* NH3* dissociation to NH2* + H* on CH2CHCHCH2/Ru(0001) with 2.0 CH2CHCHCH2 species/nm², 1.02 nm² of surface per periodic cell: optB88-vdW//rev-vdW-DF2 (remark: the same calculation in rev-vdW-DF2 missed its lab check on clean surfaces' barriers) forward activation barrier from the adsorbed reactant 1.12 eV, reverse activation barrier from the separately adsorbed products 1.45 eV, ΔETS relative to the clean surface (gas-phase reference for both) 0.23 eV
* reaction Al(acac)Cl* → Al(acac)* + Cl* on Al-terminated RuAl(100), acac: acetylacetonate: RPBE//rev-vdW-DF2 (remark: the saddle has no imaginary mode on a rigid slab) forward activation barrier from the adsorbed reactant 0.87 eV
* CH3CH2CH2CH3(ads) → CH3CH2CH2CH2(ads) + H(ads) on RhAl(110) with mixed Al/Rh termination: optB88-vdW//rev-vdW-DF2 (remark: the same calculation in rev-vdW-DF2 missed its lab check) forward activation barrier from the adsorbed reactant 0.97 eV, transition-state energy relative to the gas-phase reactant 0.41 eV
* surface reaction CH3NC(CH3)(O)NCH3(ads) → Me-amd(ads) + O(ads) on Ir(111), Me-amd: N,N'-dimethylacetamidinate: r2SCAN+rVV10//rev-vdW-DF2 (remark: the same calculation in rev-vdW-DF2 missed its lab check) forward activation barrier from the adsorbed reactant 0.44 eV